Simulation summary

## amorphous La2Si2O7, one Kr atom, at one cell's lowest site, centred 2.49 Å from the nearest atom of the undisturbed glass, closest contact Kr to O 2.70 Å, at rest
r2SCAN+rVV10 results
remark: a learned potential made the glass
Bader charge of Kr: 0.02 e
largest displacement of an atom of the glass: 0.33 Å
strain energy of the glass: 0.43 eV